compound; symmetry; theory; remark; formation energy per atom [eV/atom]
intermetallic Mn2Fe3Pd3Ni2; P4mm; SevenNet-0 (machine-learned potential); "not the ground state; doubtful: it relaxed to a cell whose proportions differ from the given one's by over 8%"; 0.01